Calculated properties

* monoclinic CdLa2Cl8 [C2/m]: r²SCAN+rVV10 monolayer thickness between outermost atomic centers 4.01 angstrom, d_interlayer (bulk) 5.96 angstrom, minimum interatomic separation between neighbouring layers 3.56 angstrom
* orthorhombic YSeCl [Pmmn]: r²SCAN+rVV10 monolayer thickness between outermost atomic centers 5.80 angstrom, d_interlayer (bulk) 7.55 angstrom, minimum interatomic separation between neighbouring layers 3.79 angstrom
* monoclinic MgGeBr4 [C2/m]: r²SCAN+rVV10 monolayer thickness between outermost atomic centers 3.14 angstrom, relaxation strain of the exfoliated layer 0.0 %, d_interlayer (bulk) 6.27 angstrom, minimum interatomic separation between neighbouring layers 3.83 angstrom
* V2PTe2 [R-3m]: r²SCAN+rVV10 monolayer thickness between outermost atomic centers 6.00 angstrom, relaxation strain of the exfoliated layer -0.3 %, d_interlayer (bulk) 9.50 angstrom, minimum interatomic separation between neighbouring layers 4.09 angstrom